DFT results

| formula | space group | case | theory | remark | surface energy per unit area [J m-2] |
|---|---|---|---|---|---|
| tetragonal YTi2Ga2 (100) | No. 139 | film 8.0 angstroms in thickness | HSE06 | doubtful: it includes the strain energy of another functional's geometry | 1.67 |
| UPS | P4/nmm | (100) surface, 14.8 Å film | LDA | doubtful: it includes the strain energy of another functional's geometry | 1.61 |
| hexagonal BaTlSb (11-20) | No. 186 | film 9.7 angstroms in thickness | vdW-DF3-opt2 | doubtful: it includes the strain energy of another functional's geometry | 0.53 |
| AlB2-type YB2 | P6/mmm | (10-11) surface, 15.9 Å film | r²SCAN | - | 1.80 |
| tetragonal BaCaSb (101) | No. 129 | film 12.9 angstroms in thickness | vdW-DF2 | - | 0.42 |
| orthorhombic In2S3 (010) | No. 70 | film 10.7 angstroms in thickness | mBEEF | doubtful: it includes the strain energy of another functional's geometry | 0.25 |
| tetragonal UCuPO (100) | No. 129 | film 5.6 angstroms in thickness | HSE06 | doubtful: it includes the strain energy of another functional's geometry | 1.48 |
| hexagonal Cu3Sn (0001) | No. 194 | film 6.4 angstroms in thickness | PET-MAD-S 1.6 (machine-learned potential) | - | 1.07 |
| cubic Ta2Co6B (111) | No. 225 | film 4.2 angstroms in thickness | PBEsol+SOC | - | 2.80 |
| cubic RhPt3 (111) | No. 221 | film 6.7 angstroms in thickness | r²SCAN+SOC | doubtful: it includes the strain energy of another functional's geometry | 1.85 |
| FePd6Zn5 | C2/m | (100) surface, 6.5 Å film | HISS | doubtful: it includes the strain energy of another functional's geometry | 1.29 |
| monoclinic TiNb4 (100) | No. 12 | film 13.4 angstroms in thickness | N12 | doubtful: it includes the strain energy of another functional's geometry | 2.71 |
| monoclinic Co2Ni8Zn (100) | No. 12 | film 12.2 angstroms in thickness | r²SCAN | - | 2.79 |
| monoclinic Mg8Rh2Au (001) | No. 12 | film 12.4 angstroms in thickness | MACE-MPA-0 (machine-learned potential) | - | 1.03 |
| Lu2Te3 | R-3 | (11-20) surface, 14.6 Å film | PBEsol | - | 0.61 |
| tetragonal ScHfN2 (110) | No. 123 | film 6.7 angstroms in thickness | r²SCAN+D3(BJ)+SOC | doubtful: it includes the strain energy of another functional's geometry | 1.96 |
| orthorhombic Pd3NiZn2 (010) | No. 65 | film 6.3 angstroms in thickness | PBEsol | - | 1.68 |
| hexagonal V4InC2Sb (11-20) | No. 187 | film 6.1 angstroms in thickness | HSE06 | doubtful: it includes the strain energy of another functional's geometry | 1.97 |
| tetragonal TaVW4 (110) | No. 123 | film 6.7 angstroms in thickness | r²SCAN | - | 3.41 |
| Heusler Co2MnGa (110) | - | film 8.0 angstroms in thickness | PBEsol | - | 2.48 |
| rhombohedral Pt2CuIn4 (10-11) | No. 166 | film 7.4 angstroms in thickness | HSE06 | doubtful: it includes the strain energy of another functional's geometry | 0.77 |
| hexagonal NpPd3 (0001) | No. 194 | film 7.1 angstroms in thickness | PBEsol | - | 1.52 |
| orthorhombic CsI2Br (010) | No. 62 | film 13.1 angstroms in thickness | PBEsol+D3(BJ) | doubtful: it includes the strain energy of another functional's geometry | 0.20 |
| Ag2CuInS4 | I-4 | (100) surface, 5.6 Å film | PBEsol | - | 0.43 |